AlIr₂SbTa₂ (I-42d, No. 122)
functional: DFT (r2SCAN)
density of states effective mass for electrons: 0.46 m_e
effective density of states for electrons at room temperature: 7.8e+18 cm^-3
E_CB2 − E_CB1: 0.00 eV
mh*: 0.67 m_e
hole DOS effective mass: 1.1 m_e
effective density of states in the valence band at room temperature: 3.1e+19 cm^-3

B₃H₁₂N₂Rb (P2₁/c, No. 14)
functional: DFT (r2SCAN)
density of states effective mass for electrons: 2.0 m_e
effective density of states for electrons at room temperature: 7.1e+19 cm^-3
E_CB2 − E_CB1: 0.00 eV
mh*: 15 m_e
hole DOS effective mass: 11 m_e
effective density of states in the valence band at room temperature: 8.7e+20 cm^-3

BaCe2O4 (Pnma)
functional: r2SCAN+U
density of states effective mass for electrons: 0.51 m_e
effective density of states for electrons at room temperature: 9.2e+18 cm^-3
spacing of the two lowest conduction bands in the spin channel of the CBM: 0.37 eV
separation between the spin-up and spin-down conduction band minima: 0.14 eV
mh*: 28 m_e
hole DOS effective mass: 17 m_e

Cl₃Cs₈F₃O (R-3m, No. 166)
functional: r2SCAN+rVV10
density of states effective mass for electrons: 0.53 m_e
effective density of states for electrons at room temperature: 9.6e+18 cm^-3
E_CB2 − E_CB1: 1.01 eV
mh*: 25 m_e
hole DOS effective mass: 25 m_e
effective density of states in the valence band at room temperature: 3.1e+21 cm^-3

CsLiPbCl4 (P21/m)
functional: r2SCAN+rVV10
density of states effective mass for electrons: 2.8 m_e
effective density of states for electrons at room temperature: 1.2e+20 cm^-3
E_CB2 − E_CB1: 0.09 eV
mh*: 2.8 m_e
hole DOS effective mass: 4.6 m_e
effective density of states in the valence band at room temperature: 2.5e+20 cm^-3

Br₃Tl (R-3, No. 148)
functional: r2SCAN+rVV10
density of states effective mass for electrons: 0.39 m_e
effective density of states for electrons at room temperature: 6.1e+18 cm^-3
E_CB2 − E_CB1: 0.51 eV
mh*: 2.2 m_e
hole DOS effective mass: 11 m_e
effective density of states in the valence band at room temperature: 8.8e+20 cm^-3

HgZnCl2 (I4/mcm)
functional: r2SCAN+rVV10
density of states effective mass for electrons: 1.1 m_e
effective density of states for electrons at room temperature: 2.8e+19 cm^-3
E_CB2 − E_CB1: 0.51 eV
mh*: 0.14 m_e
hole DOS effective mass: 0.55 m_e
effective density of states in the valence band at room temperature: 1e+19 cm^-3

CaCl₆In₂Mg (R-3, No. 148)
functional: r2SCAN+rVV10
density of states effective mass for electrons: 1.5 m_e
effective density of states for electrons at room temperature: 4.5e+19 cm^-3
E_CB2 − E_CB1: 0.13 eV
mh*: 1.7 m_e
hole DOS effective mass: 6.0 m_e
effective density of states in the valence band at room temperature: 3.7e+20 cm^-3

C7H13N3O3 (P21)
functional: r2SCAN+rVV10
density of states effective mass for electrons: 15 m_e
effective density of states for electrons at room temperature: 1.5e+21 cm^-3
E_CB2 − E_CB1: 0.00 eV
mh*: 28 m_e
hole DOS effective mass: 15 m_e
effective density of states in the valence band at room temperature: 1.5e+21 cm^-3

BiSb3S6 (P21/m)
functional: r2SCAN+rVV10
density of states effective mass for electrons: 0.64 m_e
effective density of states for electrons at room temperature: 1.3e+19 cm^-3
E_CB2 − E_CB1: 0.48 eV
mh*: 1.9 m_e
hole DOS effective mass: 2.5 m_e
effective density of states in the valence band at room temperature: 1e+20 cm^-3

AlMoSbO6 (P-31c)
functional: DFT (r2SCAN)
density of states effective mass for electrons: 14 m_e
effective density of states for electrons at room temperature: 1.3e+21 cm^-3
spacing of the two lowest conduction bands in the spin channel of the CBM: 0.00 eV
mh*: 10 m_e
hole DOS effective mass: 10 m_e
effective density of states in the valence band at room temperature: 8.1e+20 cm^-3

CsMnS₃Sc (Cmcm, No. 63)
functional: r2SCAN+rVV10
density of states effective mass for electrons: 3.2 m_e
effective density of states for electrons at room temperature: 1.4e+20 cm^-3
spacing of the two lowest conduction bands in the spin channel of the CBM: 0.14 eV
mh*: 4.3 m_e
hole DOS effective mass: 7.3 m_e
effective density of states in the valence band at room temperature: 5e+20 cm^-3

C₁₆H₁₆N₂O₂S₂ (C2/c, No. 15)
functional: r2SCAN+rVV10
density of states effective mass for electrons: 7.3 m_e
effective density of states for electrons at room temperature: 4.9e+20 cm^-3
E_CB2 − E_CB1: 0.00 eV
mh*: 12 m_e
hole DOS effective mass: 16 m_e
effective density of states in the valence band at room temperature: 1.6e+21 cm^-3

BaMnO2At (Cmcm)
functional: r2SCAN+U+rVV10
density of states effective mass for electrons: 6.1 m_e
effective density of states for electrons at room temperature: 3.8e+20 cm^-3
spacing of the two lowest conduction bands in the spin channel of the CBM: 0.47 eV
mh*: 0.98 m_e
hole DOS effective mass: 5.6 m_e
effective density of states in the valence band at room temperature: 3.3e+20 cm^-3

C₂HgO₆Sc (P-1, No. 2)
functional: DFT (r2SCAN)
density of states effective mass for electrons: 10 m_e
effective density of states for electrons at room temperature: 8.5e+20 cm^-3
E_CB2 − E_CB1: 1.07 eV
mh*: 3.8 m_e
hole DOS effective mass: 4.6 m_e
effective density of states in the valence band at room temperature: 2.5e+20 cm^-3

Ac₂N₆Sr₃U (C2/m, No. 12)
functional: DFT (r2SCAN)
density of states effective mass for electrons: 5.9 m_e
effective density of states for electrons at room temperature: 3.6e+20 cm^-3
E_CB2 − E_CB1: 0.00 eV
mh*: 1.7 m_e
hole DOS effective mass: 5.8 m_e
effective density of states in the valence band at room temperature: 3.5e+20 cm^-3